According to DFT-PBE, a neutral lithium vacancy (6-fold site) in Li<sub>2</sub>MnV<sub>3</sub>O<sub>8</sub> (R3) (28-atom supercell) has a net spin moment of the cell of 15 μB and a largest spin moment on one atom of 4.104 μB.